YSc2In2N5 (R3m), Zr substituting for Sc (site 1 of 2), 16.7% Zr
functional: r²SCAN
computed widest gap near the Fermi level: 1.026 eV
computed gap between filled and empty levels: 0.000 eV

MgInAlO4 (Imma)
functional: r²SCAN
computed widest gap near the Fermi level: 3.377 eV
computed gap between filled and empty levels: 3.377 eV